First-principles data

With r2SCAN meta-GGA, we obtain for Hf4PtPd in P4/mmm a lattice constant a of 3.285 Å, a lattice constant c of 10.71 Å, a density of 14.58 g/cm³ and a mean distance to the nearest neighbour of 2.872 Å.